{"formula": "MoRuIrO6", "sg": "P3m1, No. 156", "xc": "DFT (PBEsol)", "elastic stiffness constant C13 [GPa]": 211.3, "elastic stiffness constant C33 [GPa]": 492.8, "elastic stiffness constant C44 [GPa]": 147.7, "maximum site-projected spin moment [μ_B]": 1.243, "Poisson's ratio νH in the Hill approximation": 0.356, "isotropic aggregate VP [km s⁻¹]": 6.809}
{"formula": "Cd2Hg2Se3S", "sg": "C2", "xc": "HSE06 hybrid DFT", "hole effective mass (harmonic mean over directions) [m0]": 0.168, "excess enthalpy over a mechanical mixture of I-42d CdHgSe2 and I-42d CdHgS2 [meV atom⁻¹]": 2.915}
{"formula": "In2GaP3", "sg": "R3", "xc": "OFR2", "average volume per atom [Å^3/atom]": 23.5}
{"formula": "BaNiZnAl2", "sg": "I4mm, No. 107", "xc": "r2SCAN meta-GGA", "elastic stiffness constant C33 [GPa]": 47.05, "elastic stiffness constant C44 [GPa]": 38.79, "Poisson's ratio νH in the Hill approximation": 0.263, "isotropic aggregate VP [km s⁻¹]": 3.853, "vt (polycrystal) [km s⁻¹]": 2.186, "Debye temperature from elastic constants [K]": 261.1}
{"formula": "BiAsTe", "sg": "C2/m, No. 12", "case": "pressurized to 1 GPa", "xc": "rev-vdW-DF2", "average volume per atom [Å^3/atom]": 31.8}
{"formula": "Mg2ZrO4", "sg": "Pbam", "xc": "HSE06 hybrid DFT", "computed bandgap [eV]": 5.49}
{"formula": "Cd3MgS3Te", "sg": "P3m1", "xc": "HSE06 hybrid DFT", "computed direct band gap [eV]": 1.020}
{"formula": "NaScPb2O6", "sg": "R3, No. 146", "case": "(10-10)-plane biaxial strain: -0.5%", "xc": "MACE-MPA-0 (machine-learned potential)", "average volume per atom [Å^3/atom]": 13.8}
{"formula": "HfZr4", "sg": "Immm", "xc": "HSE06 hybrid DFT", "remark": "doubtful: the cells may differ in a second way, such as a distortion that only some of them made, so their differences needn't come from the stated change; without LO-TO splitting", "ω_max(Γ) [cm⁻¹]": 179}
{"formula": "Cd3Zn3Se5Te", "sg": "P3m1, No. 156", "xc": "GW (G₀W₀@HSE06)", "computed direct band gap [eV]": 1.763}
{"formula": "Fe2Co", "sg": "P-3m1", "xc": "PET-OMat-S (machine-learned potential)", "remark": "without LO-TO splitting", "ω_max(Γ) [cm⁻¹]": 274}
{"formula": "Mg6Te5S", "sg": "P31m, No. 157", "xc": "TPSS", "remark": "doubtful: it includes the strain energy of another functional's geometry", "heat of formation [eV/atom]": -1.01}
{"formula": "Sr3Li2Mg2P4", "sg": "P-3m1, No. 164", "xc": "PET-OMAD-S (machine-learned potential)", "average volume per atom [Å^3/atom]": 22.0}
{"formula": "WPd3", "sg": "I4/mmm, No. 139", "case": "-1% [110] uniaxial strain", "xc": "r2SCAN meta-GGA", "mean lateral strain ε_lat [%]": 0.309}
{"formula": "LaNiGe", "sg": "P4/nmm, No. 129", "xc": "r2SCAN+rVV10", "average DOS within approximately ±0.2 eV of the Fermi level [states/eV per atom]": 0.751}
{"formula": "Fr2CdTe2", "sg": "Ibam, No. 72", "xc": "DFT (PBEsol)", "heat of formation [eV/atom]": -0.83}
{"formula": "GeSi4C5", "sg": "P3m1, No. 156", "xc": "r2SCAN meta-GGA", "lowest q = 0 optical phonon frequency ν_opt (minus sign if imaginary) [cm⁻¹]": 138.2, "isotropic average of the lattice thermal conductivity tensor at 300 K [W/(m K)]": 220.3, "κph(300 K) perpendicular to the c axis [W/(m K)]": 271.5, "mean phonon thermal conductivity κph at 300 K, excluding phonon-isotope scattering [W/(m K)]": 285.1}
{"formula": "Ga7P2As2Sb3", "sg": "R3m, No. 160", "xc": "DFT (PBEsol)", "heat of formation [eV/atom]": -0.20}
{"formula": "HfV3Ga2C2", "sg": "P3m1", "case": "on the lattice of HfV3Al2C2", "xc": "DFT (PBEsol)", "phonon-limited basal-plane resistivity at 300 K [μΩ-cm]": 29.27, "e-ph resistivity at 300 K (I ∥ c) [μΩ-cm]": 52.37, "EPC constant λ": 0.284, "electron mean free path at 300 K [nm]": 5.800}
{"formula": "Pd3Si2", "sg": "R-3m", "case": "+1.2% biaxial strain in the (0001) plane", "xc": "r2SCAN meta-GGA", "average volume per atom [Å^3/atom]": 14.5}
{"formula": "GaPbIO6", "sg": "P312", "case": "+1% biaxial strain in the (0001) plane, other dimensions held", "xc": "DFT (PBEsol)", "computed direct band gap [eV]": 1.935}
{"formula": "SrIn5", "sg": "P6/mmm", "xc": "r2SCAN meta-GGA", "remark": "without LO-TO splitting", "ω_max(Γ) [cm⁻¹]": 126}
{"formula": "La2N", "sg": "P-3m1", "xc": "WC", "average volume per atom [Å^3/atom]": 25.2}
{"formula": "Ni7Al", "sg": "I4/mmm", "case": "-1.5% biaxial strain in the (100) plane", "xc": "r2SCAN meta-GGA", "lowest q = 0 optical phonon frequency ν_opt (minus sign if imaginary) [cm⁻¹]": 153.8}